DFT results

compound; space group; theory; remark; formation energy referenced to the P4/mbm phases of Cs₂FI and Cs₂HI [meV atom⁻¹]
Cs₄HFI₂; No. 65; PW91; doubtful: it includes the strain energy of another functional's geometry; 1.154